Simulation summary

| formula | symmetry | system | theory | density of states within about 0.2 eV of the Fermi level [states/eV per atom] |
|---|---|---|---|---|
| Mg-Hf-Ag compound Mg4HfAg5 | P4/mmm | (110) face, 9.0 Å slab | HISS | 0.477 |
| Ti-Pd-Cu compound TiPd7Cu4 | P-3m1 | (10-10) face, 3.7 Å slab | DFT-HSE06 | 0.522 |